NiSi (Pnma), free-standing 1.28 nm thick (100) film, 20 atomic layers, both faces Si-terminated and cut 0.87 Å above the next Ni layer, with 5.4 H atoms/nm² adsorbed in an ordered layer on the top face, 300 K, current along [010], by projection on atomic spheres; r²SCAN; G<sub>layer</sub>/G<sub>total</sub> (ballistic, layer 6 from the top, Ni) 6.7 %; G<sub>layer</sub>/G<sub>total</sub> (ballistic, layer 7 from the top, Ni) 7.3 %; G<sub>layer</sub>/G<sub>total</sub> (ballistic, layer 8 from the top, Si) 1.6 %; G<sub>layer</sub>/G<sub>total</sub> (ballistic, layer 9 from the top, Si) 1.6 %; G<sub>layer</sub>/G<sub>total</sub> (ballistic, layer 10 from the top, Ni) 6.8 %; G<sub>layer</sub>/G<sub>total</sub> (ballistic, layer 11 from the top, Ni) 6.4 %
trigonal Pd<sub>2</sub>Al<sub>3</sub> (P-3m1, trigonal), free-standing 0.64 nm diameter [10-10] nanowire, 15 atoms per repeat, as Al9Pd6, 300 K, current along the wire, by projection on atomic spheres; r²SCAN (remark: partly reconstructed from the ideal cut); ballistic conductance projected onto the under-coordinated atoms, normalised to the total 98.0 %